Calculated properties

PET-OMat-S (machine-learned potential) predicts that Y-site La (next to 3 As and 3 Bi) in As2 Bi3 Sb1 Y6 in P-1 (1 out of 18) has an energy of substitution of -0.14 eV.
DFT-r2SCAN predicts that Te-site Br in Cd1 Cu2 Ge1 Se2 Te2 in Fmm2 (1 out of 8) has an energy of substitution of -0.04 eV.
SCAN+rVV10 gives Ba substituting for Rb in Rb2AcOsO6 in Fm-3m (1 in 8) (remark: doubtful: it includes the strain energy of another functional's geometry) an energy of substitution of -2.97 eV.
DFT-r2SCAN gives Ba-site Pb in Ba1 C1 N2 in R-3c (1 out of 12) an energy of substitution of 4.07 eV.
PET-OMat-S (machine-learned potential) predicts that Hg-site Ga in Hg4 Se1 Te4 Zn1 in I-4 (1 out of 12) has an energy of substitution of -0.36 eV.
optB86b-vdW predicts that Tl-site Hg in I2 Rb1 Tl1 in R3m (1 out of 7) (remark: doubtful: it includes the strain energy of another functional's geometry) has an energy of substitution of 1.61 eV.
rVV10 gives Ta-site Hf in 2H-TaSe2 (1 out of 8) an energy of substitution of -0.84 eV.
DFT-r2SCAN gives As-site Ta in As1 Cu3 S4 in P-43m (1 out of 4) an energy of substitution of -3.01 eV.
DFT-r2SCAN gives C-site Si (site 2 of 2) in C4 N1 Zr5 in C2/m (1 out of 12) an energy of substitution of 2.84 eV.
r2SCAN+rVV10 predicts that O-site Br (2-fold site) in β-AgAlO2 (1 out of 16) has an energy of substitution of 3.51 eV.
DFT-r2SCAN gives Fe-site Cu in cubic BaFeO3 in Pm-3m (1 out of 7) (remark: doubtful: the cells may differ in a second way, such as a distortion that only some of them made, so their differences needn't come from the stated change) an energy of substitution of 2.75 eV.
vdW-DF2 predicts that In-site Cu in ε-In2S3 (1 out of 12) (remark: doubtful: it includes the strain energy of another functional's geometry) has an energy of substitution of 2.18 eV.
DFT-HSE06 gives In-site Zn (site 3 of 7) in As1 In7 N3 P3 in Cm (1 out of 14) an energy of substitution of 0.48 eV.
r2SCAN+SOC predicts that Zr-site Ta in In1 Ir2 Zr1 in P4/mmm (1 out of 8) (remark: doubtful: it includes the strain energy of another functional's geometry) has an energy of substitution of 1.39 eV.
SCAN+rVV10 predicts that Sb-site Sn in a sheet of Bi2 Ga2 Sb2 Te9 (1 out of 4) (remark: doubtful: it includes the strain energy of another functional's geometry) has an energy of substitution of 0.00 eV.
DFT (LDA) gives Te-site P in a sheet of Ge1 Te3 Ti1 (1 out of 24) (remark: doubtful: it includes the strain energy of another functional's geometry) an energy of substitution of -0.39 eV.
PET-OMAD-S (machine-learned potential) gives Pb substituting for Ge (4-fold site) in BaIrGe3 in I4mm (1 in 15) an energy of substitution of 0.79 eV.
DFT-HSE06 gives Ga-site Hg in Ga1 Pt1 Sr1 in P-6m2 (1 out of 8) (remark: doubtful: it includes the strain energy of another functional's geometry) an energy of substitution of 0.42 eV.
DFT-HSE06 predicts that Bi substituting for Te (site 1 of 3) in Sr6SeTe5 in C2/m (1 in 15) (remark: doubtful: it includes the strain energy of another functional's geometry) has an energy of substitution of 2.93 eV.
DFT (LDA) gives Y-site Sc (8-fold site) in Ge3 Y5 in P63/mcm (1 out of 20) (remark: doubtful: it includes the strain energy of another functional's geometry) an energy of substitution of 0.01 eV.
PET-MAD-S 1.6 (machine-learned potential) predicts that Ag-site Zn (next to 12 Ag) in Ag4 Pt1 in R-3m (1 out of 28) has an energy of substitution of -0.14 eV.
DFT-PBEsol predicts that Br substituting for Te in CuSbTe in P213 (1 in 8) has an energy of substitution of 0.02 eV.
DFT (LDA) gives Zr-site Mo (11-fold site) in Sn1 Zr2 in P63/mmc (1 out of 24) (remark: doubtful: it includes the strain energy of another functional's geometry) an energy of substitution of 1.79 eV.
DFT-r2SCAN gives Cd substituting for Zn in Cu2ZnGeTe4 in I-4 (1 in 4) an energy of substitution of 0.18 eV.
DFT-PBEsol gives Cu-site Au (site 3 of 4) in ordered Hf0.5Zr0.5Cu3 in Pmm2 (1 out of 24) an energy of substitution of -0.55 eV.
rVV10 gives vanadium-site Ti in H1 Te2 V1 in R3m (1 out of 13) (remark: doubtful) an energy of substitution of -0.78 eV.
DFT-r2SCAN gives C-site P (site 2 of 4) in ordered Si1.5Sn0.5C in P3m1 (1 out of 12) an energy of substitution of -1.22 eV.
DFT-r2SCAN predicts that Sn-site Pb in Ag1 Sb1 Sn2 in R-3m (1 out of 14) has an energy of substitution of -0.08 eV.
DFT-PBEsol predicts that Sc-site W in Cu1 Ir1 Sc2 in Fm-3m (1 out of 16) has an energy of substitution of 2.28 eV.
AM05 gives Bi-site Sr in Bi1 La2 O2 in I4/mmm (1 out of 5) (remark: doubtful: it includes the strain energy of another functional's geometry) an energy of substitution of 1.36 eV.
MACE-MPA-0 (machine-learned potential) predicts that Al-site In in Ag3 Al2 La1 in P6/mmm (1 out of 12) has an energy of substitution of 0.17 eV.
WC gives N-site Se (next to 1 Ga and 3 In) in ordered In0.5Ga0.5N in R3m (1 out of 14) (remark: doubtful: it includes the strain energy of another functional's geometry) an energy of substitution of 2.01 eV.